Calculated properties

Q: What does r²SCAN + T-matrix and Boltzmann transport give for a Ni_C center in 4H-SiC (4H polytype, Ni displaced from the quasi-cubic C site into a vacancy-interstitial-like configuration, q = +2, defect density 1e20 cm^-3, without phonon-carrier scattering) (remark: this method missed its lab check on dopants that give free carriers; the defect's scattering is probably a little low)?
A: The κL (⊥ c, 300 K) is 138 W/mK and the κph(300 K) along c is 130 W/mK.